r²SCAN+rVV10//rev-vdW-DF2 run on CH3I(a) → CH3(a) + I(a) on the Ni(111) facet (remark: not checked against measurements) finished: reaction energy (each species adsorbed separately) = -1.82 eV